Simulation summary

According to LAK on r²SCAN+rVV10 geometries, antimony-doped 2H-WSe<sub>2</sub> (P63/mmc) at a doping level of 3.2×10²⁰ atoms/cm³ (1% Se-site substitution) (layered bulk crystal, periodic neutral dopants, pristine r2SCAN+rVV10 cell, no SOC) (remark: the same calculation in HSE06 missed its lab check) has a theoretical change in the band gap on doping (between the host-like band edges) of -0.031 eV.
At the LAK with a full core hole on r²SCAN geometries level, the O atom (of those within 4 Å) whose 1s level changes most at an O vacancy (charge +2) in amorphous ternary oxide containing indium and gallium in a mole ratio of 3 to 1 (remark: such values missed their lab check; a learned potential made the glass; some sites aren't minima in HSE06; some sites include a lasting rearrangement of the glass) shows a scatter (1σ) of the shift of the centroid of the O K-edge absorption (over 35 sites) of 0.25 eV, a shift of the centroid of the O K-edge absorption (relative to the same atom without the defect, mean over the 7 sites where it's bonded to 2 In and 1 Ga) of 0.00 eV, a shift of the centroid of the O K-edge absorption (relative to the same atom without the defect, mean over the 6 sites where it's bonded to 2 In and 2 Ga) of -0.19 eV, a shift of the centroid of the O K-edge absorption (relative to the same atom without the defect, mean over the 6 sites where it's bonded to 3 In) of 0.05 eV, a shift of the centroid of the O K-edge absorption (relative to the same atom without the defect, mean over the 6 sites where it's bonded to 3 In and 1 Ga) of -0.24 eV and a shift of the centroid of the O K-edge absorption (relative to the same atom without the defect, mean over the 8 sites where it's bonded to 4 In) of -0.21 eV.
At the r²SCAN+rVV10//rev-vdW-DF2 level, Ni(CH2CHCH2)Cp adsorbed on Ni/Si-terminated NiSi(111) precovered with 7.8 Ni per nm² (A = 1.16 nm²) (remark: the same calculation in rev-vdW-DF2 missed its lab check on clean surfaces; it binds differently on the clean surface) shows a change in adsorption energy from the clean surface (positive if weaker) of -2.13 eV.
At the HSE06 on r²SCAN geometries level, an In atom (bonded to 6 O; 3.94 Å from the defect) at interstitial H (charge +1; as a hydroxyl; nearest metals In at 2.7 Å, In at 2.7 Å, In at 2.7 Å, In at 3.2 Å and In at 3.8 Å) in non-crystalline In<sub>2</sub>O<sub>3</sub> (remark: such values missed their lab check, which had only other elements; a learned potential made the glass; the structure isn't a minimum in HSE06) shows a quadrupole coupling C_Q of ¹¹⁵In of 195 MHz.
At the ωB97M-V//ωB97X-D3(BJ) level, the gas-phase silylation Rh(Me-amd)(CO)2 + SiH4 → Rh(SiH3)(CO)2 + HMe-amd (HMe-amd: N,N'-dimethylacetamidine, Me-amd: N,N'-dimethylacetamidinate) (remark: not checked against measurements; DFT didn't confirm the whole path; the saddle lies below the separated products; part of the path wasn't followed, so the barrier may be higher) shows a transition-state enthalpy at 298 K (relative to the separated reactants, singlet path) of 66.1 kJ/mol.
At the DFT-HSE06 level, the N<sub>O</sub>-H<sub>i</sub> complex in C-type Sc<sub>2</sub>O<sub>3</sub> (ground-state configuration in each charge state) (remark: the pair may not be bound; not checked against measurements) shows a transition level above valence band (0/-2) of 4.67 eV, a pressure coefficient of the transition level's height above the valence band (0/-2) of 14 meV/GPa and a pressure coefficient of the transition level's depth below the conduction band (0/-2) of -5 meV/GPa.
At the PBEsol ΔSCF on r²SCAN+rVV10 geometries level, a surface Si atom (bonded to 3 O and F, and to N of the adsorbate; 1.5 Å below the adsorbate-free surface's top heavy atom) beside intact adsorbed Zr(NMe2)4 on fluorine-terminated (101) surface of α-cristobalite SiO<sub>2</sub> with 4.9 F atoms/nm² (0.61 nm⁻² coverage) (remark: its lab check passed, but had no case like this; at best metastable, as a reacted form is lower) shows a core-level Si 2p3/2 binding energy (from the vacuum level of the adsorbate-free surface, calibrated to one measured line) of 109.04 eV and a core-level Si 2p3/2 binding-energy shift (relative to the substrate's own line) of -0.46 eV.
According to LAK on r²SCAN geometries, a Zn atom (with a share of the trapped electrons; neighbours O at 1.92 and 2.05 Å; H at 1.81 Å; nearest metal In at 2.54 Å; 1.25 Å from the defect) at an O vacancy with one H 2.5 Å away (charge -1; as H on metal; the missing O was bonded to 1 In and 2 Zn; the metals nearest to the vacant site are Zn at 1.2 Å, In at 1.9 Å, Zn at 2.8 Å, Ga at 3.1 Å and Ga at 3.4 Å) in low-density amorphous InGaZnO<sub>4</sub> (5.24 g/cm³) (remark: such values missed their lab check; a learned potential made the glass; metals trap two of the electrons, and in HSE06 such forms are almost never as stable as charge +1) has a quadrupole coupling C_Q of ⁶⁷Zn of -17.7 MHz and a field-gradient asymmetry η of 0.79.
According to optB88-vdW//rev-vdW-DF2, the reaction BH3* → BH2* + H* on Mo(321) precovered with 3.6 N(CH3)2 per nm² (1.11 nm² cell) (remark: the same calculation in rev-vdW-DF2 missed its lab check on clean surfaces' barriers; the layer rearranges into a higher form than its reference, and a lower one may exist) has a reverse activation barrier from the separately adsorbed products of 0.59 eV.
According to r²SCAN+rVV10, the etch step (*Si)2(*SiBr)SiBr + Cl2(g) → (*Si)2SiBrCl + *SiBrCl (Cl2 breaking the Si-Si dimer bond) on Br/Si(100)-(2×1) with Br-Si-Si-Br dimers (in-plane cell area of 1.18 nm²) has a change in the cell's outward dipole (with the products adsorbed, from the surface before the step) of 0.02 e Å.
At the DFT-r2SCAN level, Si<sub>Al</sub> in NiAl in Pm-3m (CsCl structure, 108-atom host supercell) (remark: not checked against measurements) shows a site preference energy (by which it's more stable than Si on Ni's site, with the chemical potentials of the host's elements equally far below the pure elements') of 1.76 eV.
At the RPBE//r²SCAN+rVV10 level, the reaction WCl5 → WCl4* + Cl* (dissociative adsorption) on Cu(110) surface, no adsorbates or surface termination groups (surface supercell of 1.08 nm²) (remark: not checked against measurements) shows an adsorption energy before reaction (negative if bound) of -1.29 eV, a reaction energy (from the separated reactants to the product) of -1.12 eV and a reaction energy (from the separated reactants to the product, at the best site found) of -1.79 eV.